Calculated properties

Calculations on the point defect Tc_Zr in monoclinic ZrO2 (charge -3, spin 1, about C1 symmetry, nucleus: Zr with 7 O at 2.13 to 2.30 Å and 1 Tc at 2.71 Å, 2.71 Å from the atom with the most spin) with DFT-HSE06 (remark: hardly checked against measurements for such a metal; this charge is never the stable one; the ground state is unsure; the isotropic part is numerically unsure by about 3 MHz; the isotropic part lacks core polarization) yield an isotropic ⁹¹Zr hyperfine coupling a of -2.18 MHz.